DFT results

According to r²SCAN, eulytine (bismuth orthosilicate) (on the r2SCAN+rVV10 structure) has a high-frequency relative permittivity of 3.98. At the HSE06 level, BaSm2CuO5 (Pnma) (on the r2SCAN+rVV10 structure) (remark: on the structure from r²SCAN+rVV10) shows a high-frequency relative permittivity of 4.33. According to revPBE+D3, chalcopyrite copper gallium sulfide has a high-frequency relative permittivity of 8.25. Experimentally, it has an electronic permittivity of 6.15 (298 K). According to PBE, beryllonite (sodium beryllium phosphate) (#14) has a high-frequency relative permittivity of 2.52.